Simulation summary

A Mg substitutional on Ti (MgTi) in rutile (TiO2) (charge -1, spin 1/2, about Cs symmetry, nucleus: Mg with 6 O at 2.03 to 2.08 Å, part of the defect, 2.08 Å from the atom with the most spin) was studied in r2SCAN on HSE06 geometries (remark: this charge is never the stable one), where its ²⁵Mg quadrupolar coupling constant CQ equals 2.42 MHz and its net spin within the atom's Voronoi cell equals -0.004 electrons.
A P substitutional on O (PO) in MgO (space group Fm-3m) (charge +1, spin 1, about D3d symmetry, nucleus: Mg with 5 O at 1.93 to 2.15 Å and 1 P at 2.35 Å, 2.35 Å from the atom with the most spin, mean of 6 alike) was studied in r2SCAN on HSE06 geometries, where its ²⁵Mg quadrupolar coupling constant CQ equals -8.11 MHz and its net spin within the atom's Voronoi cell equals 0.037 electrons.
A Mg substitutional on Si (MgSi) in 4H-SiC (4H polytype, charge +1, spin 3/2, on the quasi-cubic site of Si, about C3v symmetry, nucleus: Mg with 4 C at 2.11 to 2.16 Å, part of the defect, 2.11 Å from the atom with the most spin) was studied in DD-PBE0 on HSE06 geometries, where its ²⁵Mg quadrupolar coupling constant CQ equals 2.76 MHz and its net spin within the atom's Voronoi cell equals 0.144 electrons.
Mg on In's site next to a vacancy of In in bixbyite In2O3 (space group Ia-3) (charge 0, spin 1, on the In site with 6 O at a mean 2.18 Å and the In site with 6 O at a mean 2.19 Å, about C1 symmetry, nucleus: Mg with 5 O at 2.00 to 2.16 Å, part of the defect, 2.84 Å from the atom with the most spin) was studied in hybrid DFT (HSE06), where its ²⁵Mg quadrupolar coupling constant CQ equals 9.24 MHz, its electric field gradient asymmetry parameter equals 0.15 and its net spin within the atom's Voronoi cell equals 0.002 electrons.
Within hybrid DFT (HSE06), a Mg substitutional on Al neighboring a vacancy on the Al sublattice (MgAl–VAl) in α-Al2O3 (space group R-3c) (charge -1, spin 1/2, about C1 symmetry, nucleus: Mg with 5 O at 1.90 to 2.07 Å, part of the defect, 3.74 Å from the atom with the most spin) (remark: the ground state is unsure) is found to have a ²⁵Mg quadrupolar coupling constant CQ of 10.3 MHz, an electric field gradient asymmetry parameter of 0.16 and a net spin within the atom's Voronoi cell of 0.000 electrons.
Within r2SCAN on HSE06 geometries, a Mg substitutional on Ti (MgTi) in tetragonal TiSrO3 (charge -1, spin 1/2, about C1 symmetry, nucleus: Mg with 6 O at 2.02 to 2.10 Å, part of the defect, 2.1 Å from the atom with the most spin) (remark: this charge is never the stable one; some of the distortion may be the host's own) is found to have a ²⁵Mg quadrupolar coupling constant CQ of 2.95 MHz and a net spin within the atom's Voronoi cell of 0.002 electrons.